Computed values

Within DFT (r2SCAN), Bi$_4$Cd$_4$La in #12 is found to have a magnetic moment per atom of 0.0 μB per atom.

Au$_2$P$_3$ in #12 was studied in r2SCAN+rVV10, where its magnetic moment per atom equals 0.0 μB per atom.

Co2SiSe3 in P21 was studied in r2SCAN+rVV10, where its magnetic moment per atom equals 0.0 μB per atom.

Au$_2$Rb$_3$Br in #139 was studied in r2SCAN+rVV10, where its magnetic moment per atom equals 0.0 μB per atom.

DyLiCs$_2$Cl$_6$ in #225 was studied in r2SCAN+rVV10 (remark: 4f moments left out), where its magnetic moment per atom equals 0.0 μB per atom.

HClO in #19 was studied in rev-vdW-DF2, where its magnetic moment per atom equals 0.0 μB per atom.

FeKSb in #129 was studied in r2SCAN+rVV10, where its magnetic moment per atom equals 0.0 μB per atom.

Sr2FeNbO6 in P4/mbm was studied in r2SCAN+U, where its magnetic moment per atom equals 0.0 μB per atom.

FeMgCs$_2$O$_4$ in #82 was studied in r2SCAN+U, where its magnetic moment per atom equals 0.0 μB per atom.

Mn$_3$Na$_5$P$_4$ in #111 was studied in DFT (r2SCAN), where its magnetic moment per atom equals 0.3 μB per atom.

Within DFT (PBE), CoTa$_6$Ge$_2$ in #189 is found to have a magnetic moment per atom of 0.0 μB per atom.

Within DFT (r2SCAN), Ag$_3$CsS$_2$ in #164 is found to have a magnetic moment per atom of 0.0 μB per atom.

LiSrVO4 in P21/c was studied in DFT (r2SCAN), where its magnetic moment per atom equals 0.0 μB per atom.

Within DFT (PBE), rock-salt TbAs (remark: 4f moments left out) is found to have a magnetic moment per atom of 0.0 μB per atom.

Within DFT (r2SCAN), BeH$_2$ in #122 is found to have a magnetic moment per atom of 0.0 μB per atom.

Within r2SCANh, BeZnGe$_2$N$_4$ in #111 is found to have a magnetic moment per atom of 0.0 μB per atom.

Within DFT (r2SCAN), BeCoAs in #62 is found to have a magnetic moment per atom of 0.2 μB per atom.

Within r2SCAN+rVV10, Ba$_5$Te$_3$F$_4$ in #123 is found to have a magnetic moment per atom of 0.0 μB per atom.

Within DFT (r2SCAN), Pd$_2$Mo in #71 is found to have a magnetic moment per atom of 0.0 μB per atom.

Within DFT (PBE), Rb2NaCuCl4 in Fddd is found to have a magnetic moment per atom of 0.0 μB per atom.

Within DFT (r2SCAN), SrPd2AuSb in P4/nmm is found to have a magnetic moment per atom of 0.0 μB per atom.

Within DFT (PBE), C54 TiGe$_2$ in #70 is found to have a magnetic moment per atom of 0.0 μB per atom.

Within DFT (r2SCAN), Rh2UO6 in P42/mnm is found to have a magnetic moment per atom of 0.0 μB per atom.

Pb7S2I10 in Pm was studied in DFT (PBE), where its magnetic moment per atom equals 0.0 μB per atom.